First-principles data

Calculations on a neutral vacant Fe site (Va_{Fe}) in FeCo3B4 (Pm) with r2SCAN with the RPA's correction yield an energy to create a vacancy of the most electropositive constituent (RPA-corrected) of 1.21 eV.